DFT results

[DFT-PBEsol] Ti (Fm-3m): density of states within about 0.2 eV of the Fermi energy = 1.654 states/eV per atom, mean Fermi velocity ⟨vF⟩ = 3.540 10⁵ m/s
[DFT (r2SCAN)] Cr-Pt compound Cr₃Pt (No. 194): density of states within about 0.2 eV of the Fermi energy = 0.989 states/eV per atom, total-energy difference E − E_Pm-3n = 3.750 meV/atom
[WC] CuO (copper oxide), ultrathin sheet, constrained to the SnO lattice: density of states within about 0.2 eV of the Fermi energy = 0.425 states/eV per atom
[DFT (r2SCAN)] Nb₄AlN₅ (niobium aluminum nitride) (No. 12), (100)-plane biaxial strain: -3%: density of states within about 0.2 eV of the Fermi energy = 0.316 states/eV per atom, mean biaxial stress (tension positive) = -8.952 GPa